Simulation summary

formula	space group	theory	result
Cs4Rb3KH8	R-3m	r²SCAN+rVV10	density-of-states mass of conduction electrons 0.55 m_e; effective conduction band density of states (300 K) 1e+19 cm⁻³; CB1–CB2 separation 0.06 eV; hole effective mass 0.98 m_e; m*_DOS,h 0.97 m_e; valence band effective density of states Nv at 300 K 2.4e+19 cm⁻³
KCaAl2F9	C222_1, No. 20	r2SCAN meta-GGA	density-of-states mass of conduction electrons 0.57 m_e; effective conduction band density of states (300 K) 1.1e+19 cm⁻³; CB1–CB2 separation 0.06 eV; m*_DOS,h 20 m_e; valence band effective density of states Nv at 300 K 2.2e+21 cm⁻³; VB1–VB2 splitting 0.00 eV
PbPa2MoO8	Cmmm, No. 65	r2SCAN meta-GGA	density-of-states mass of conduction electrons 7.2 m_e; effective conduction band density of states (300 K) 4.8e+20 cm⁻³; energy of the next same-spin conduction band above the lowest conduction band 0.47 eV; hole effective mass 38 m_e; m*_DOS,h 17 m_e; valence band effective density of states Nv at 300 K 1.8e+21 cm⁻³
Ca5Cu2N4	P4/ncc, No. 130	r2SCAN meta-GGA	density-of-states mass of conduction electrons 1.2 m_e; effective conduction band density of states (300 K) 3.5e+19 cm⁻³; CB1–CB2 separation 0.00 eV; hole effective mass 6.9 m_e; m*_DOS,h 16 m_e; valence band effective density of states Nv at 300 K 1.6e+21 cm⁻³